Simulation summary

## mono-H-terminated Ge(111), one H per top-layer Ge, etch step (*Ge)3GeCl + HF(g) → (*Ge)2GeClF + *GeH (HF breaking the Ge-Ge back bond), periodic surface cell, 1.25 nm² in area
r2SCAN+rVV10 results
length of the new Ge-F bond in the product: 1.77 Å
length of the new Ge-H bond in the product: 1.55 Å

## Zr₂Al₂O₇ glass, reaction Zr-O + HCl → Zr-Cl + H-O of one molecule with one Zr-O bond, one representative scissile bond (2.17 Å), attacked Zr centre bound to 8 O, leaving-group O bound to 1 Al and 2 Zr at 97° and 112° to the scissile bond
r2SCAN+rVV10 results
remark: this method missed its lab check on reaction energies; a learned potential made the glass; other bonds change too; the search is unsure in glasses with a metal; the molecule splits at another bond first; the attacked bond doesn't fully break
reaction energy (from the free gas and the empty glass, negative if favourable): 2.18 eV

## adsorbate-free MgO(100), ordered monolayer of the phosphonic acid C6H7O3P (R-PO(OH)2 → RPO3H* + H*, R = phenyl, H* on a surface anion), 3.25 molecules per square nanometre, with 2 in the computational cell
rev-vdW-DF2 results
remark: not checked against measurements
reaction energy per molecule (from the uncoated surface and the gas, negative if favourable): -2.50 eV
reaction energy per area (from the uncoated surface and the gas, negative if favourable): -8.1 eV/nm²

## gaseous Sn(vinyl), name: vinyltin
G0W0@ωB97X-D3(BJ)//ωB97X-D3(BJ) results
remark: not checked against measurements
binding energy of occupied level 7 (counted from the highest, with levels of like energy grouped): 14.4 eV
binding energy of occupied level 8 (counted from the highest, with levels of like energy grouped): 15.8 eV
binding energy of occupied level 9 (counted from the highest, with levels of like energy grouped): 15.9 eV
binding energy of occupied level 10 (counted from the highest, with levels of like energy grouped): 18.8 eV
binding energy of occupied level 11 (counted from the highest, with levels of like energy grouped): 24.0 eV

## dissociation of adsorbed N₂H₄ into 2 adsorbed NH₂ on Mo(321) with 2.7 preadsorbed CH₂CHCH₂ per nm², slab area 1.11 × 10⁻¹⁴ cm² per cell
rev-vdW-DF2 results
remark: this method missed its lab check on clean surfaces' barriers; any barrier to entering the layer is left out
energy of the transition state relative to the gas-phase reactant: -1.26 eV

## InGaZnO4 in P2/m, Mg on Zn's site next to W on In's site, Ga and Zn ordered in rows, charge +1, spin 1, on the In site with 6 O at a mean 2.19 Å, about C1 symmetry, nucleus: Zn with 4 O at 1.96 to 2.04 Å, 3.55 Å from the atom with the most spin
HSE06 results
remark: sensitive to the k-mesh
quadrupole coupling eQVzz/h of ⁶⁷Zn: 7.94 MHz
field-gradient asymmetry η: 0.35
net spin on the atom (in its Voronoi cell): 0.002 electrons
net s spin on the atom (in its PAW sphere): 0.001 electrons
net p spin on the atom (in its PAW sphere): 0.001 electrons

## Mo₃Si in Pm3̄n, no. 223, Nb in an interstitial position (Nbᵢ)
RPBE on r2SCAN geometries results
remark: not checked against measurements; it pushes an atom of Mo off its site
solution energy (against bulk Nb): 6.83 eV

## initially clean TiN(100) in which N is replaced by 2 O, 5.6 per square nanometre, recoil ejection of Ti from the surface, kick along the outward normal to the Ti atom, which has 1 Ti-N and 4 Ti-O bonds to the surface and is outermost, 0.71 nm² cell at 0 K
RPBE on r2SCAN geometries results
remark: not checked against measurements; the free atom's calculated spin isn't the real one's
frozen-atom removal energy (to take neutral Ti far away with every atom frozen): 14.07 eV

## cleavage of SiH₃N(CH₃)₂* into SiH₂N(CH₃)₂* + H* on a tetragonal MoSi₂(112) slab terminated by Si and pre-covered by 4.0 N(CH₃)₂ per nm², slab area 1.24 × 10⁻¹⁴ cm² per cell
optB88-vdW//rev-vdW-DF2 results
remark: the same calculation in rev-vdW-DF2 missed its lab check on clean surfaces' barriers; the surface itself rearranges; it binds differently on the clean surface
energy of the transition state less that on the clean surface, both relative to the gas: 1.62 eV

## reaction NH₃* → NH₂* + H* on Ru(101̄5) precovered with 1.2 DMBD per nm², 1.69 nm² cell, dmbd: 2,3-dimethylbutadiene
harmonic transition-state theory on RPBE//rev-vdW-DF2 results
log10 of the forward rate constant in s⁻¹ (200 °C): 4.6
log10 of the forward rate constant in s⁻¹ (300 °C): 5.9
log10 of the forward rate constant in s⁻¹ (400 °C): 6.8
log10 of the backward rate constant in s⁻¹ (300 °C, per site at unit coverages): -0.1

## ZrO₂ + 3.12 at.% Ba + 6.25 at.% Nb (cation basis), orthorhombic Pbca, antipolar, fully relaxed, single Zr₂₉Nb₂BaO₆₄ SQS
r2SCAN+rVV10 results
volume per cation site: 33.93 Å³

## Sb on Hf's site in amorphous Hf41Si11N48, mean over sites
r²SCAN results
remark: not checked against measurements; a learned potential made the glass; sites were chosen for an easy hop of the host's atom
barrier to hop into a neighbouring Hf vacancy: 1.04 eV